compound; case; theory; average DOS within approximately ±0.4 eV of the Fermi level [states/eV per atom]
CdI2-type hafnium ditelluride; Mg_{Hf}, 25% Mg-doped; MS-PBEl; 0.457